## Ti2Ru3Al (space group Cmmm)
PBEsol results
density of states within about 0.2 eV of the Fermi level: 0.479 states/eV per atom
Drude plasma energy (mean over directions): 4.466 eV
resistivity times mean free path, ρλ (mean over directions): 12.29 10⁻¹⁶ Ω m²

## ZrNbGeS6 (space group P3m1)
MVS results
density of states within about 0.2 eV of the Fermi level: 0.278 states/eV per atom

## Ti5NbRh2 (space group P-4m2)
HSE12+SOC results
density of states within about 0.2 eV of the Fermi level: 0.704 states/eV per atom

## Ba2N2Br (space group C2/c)
r²SCAN results
density of states within about 0.2 eV of the Fermi level: 0.454 states/eV per atom

## Sr2CuO3 (distrontium copper trioxide) (space group Immm), ε_biax = +2.4% in the (001) plane, all other strains zero
EV93 results
density of states within about 0.2 eV of the Fermi level: 0.120 states/eV per atom

## CaPtAu2 (space group P4/mmm)
r²SCAN results
density of states within about 0.2 eV of the Fermi level: 0.165 states/eV per atom
mean Fermi velocity: 9.059 10⁵ m/s
Drude plasma energy (mean over directions): 4.828 eV
Drude plasma energy (in the basal plane): 5.126 eV
Drude plasma energy (along c): 4.169 eV
resistivity times mean free path, ρλ (mean over directions): 22.01 10⁻¹⁶ Ω m²

## MoCoRh5Ga (space group Pmmm)
LDA results
density of states within about 0.2 eV of the Fermi level: 0.755 states/eV per atom

## GeP (space group I4mm), on the lattice of SnP
OFR2 results
density of states within about 0.2 eV of the Fermi level: 0.302 states/eV per atom
mean Fermi velocity: 11.26 10⁵ m/s

## Ti2TaGe3 (space group P2/m)
optB88-vdW results
density of states within about 0.2 eV of the Fermi level: 0.731 states/eV per atom

## RuNiAg2 (space group Fm-3m)
PBEsol results
density of states within about 0.2 eV of the Fermi level: 0.669 states/eV per atom
mean Fermi velocity: 2.942 10⁵ m/s
spin polarisation near the Fermi level: -46.03 %
elastic constant C11: 160.8 GPa
elastic constant C12: 173.6 GPa
elastic constant C44: 111.4 GPa

## Zr5Ni3 (space group P4/mmm), constrained to the Ti5Ni3 lattice
vdW-DF3-opt2 results
density of states within about 0.2 eV of the Fermi level: 0.835 states/eV per atom

## Sc4AsSe3 (space group Cmmm)
r²SCAN results
density of states within about 0.2 eV of the Fermi level: 0.486 states/eV per atom